DFT results

At the r2SCAN level, Pb2In(PO4)(P2O7) (P2_1/c) shows a formation energy from the elements of -2.19 eV/atom.
At the r2SCAN level, Nb6RuZn (Pm-3) shows a principal EFG component Vzz at the Nb site of 12.0 ×10²¹ V/m², an EFG asymmetry parameter η at the Nb site of 0.71, a Nb quadrupolar coupling constant CQ (absolute value) of 92.9 MHz, a highest nuclear quadrupole resonance frequency of niobium of 14.8 MHz, a principal EFG component Vzz at the Ru site of 0.00 ×10²¹ V/m² and a principal EFG component Vzz at the Zn site of 0.00 ×10²¹ V/m².
According to r2SCAN, NaVMoO6 (Cm) has an electron effective mass of 6.00 m_e.
At the r2SCAN level, Ca2LaAg3 (P4/mmm) shows a formation energy from the elements of -0.28 eV/atom.
According to r2SCAN, V2WPt8 (C2/m) has a formation energy from the elements of -0.43 eV/atom.
According to r2SCAN, FeCo6Si3 (P21/m) has a Fe magnetic moment of 3.14 Bohr magnetons.
At the r2SCAN level, CuNiS2 (I-42d) shows a Cu 3d electron count per atom (filled states) of 9.6, a band center ε_3d − EF of occupied Cu states of -2.58 eV, a Ni 3d electron count per atom (filled states) of 8.5, a band center ε_3d − EF of occupied Ni states of -2.74 eV, a S 3p electron count per atom (filled states) of 4.8 and a band center ε_3p − EF of occupied S states of -4.01 eV.
At the r2SCAN+rVV10 level, K2ThBr2Cl4 (I4/mmm) shows a highest nuclear quadrupole resonance frequency of chlorine of 0.711 MHz.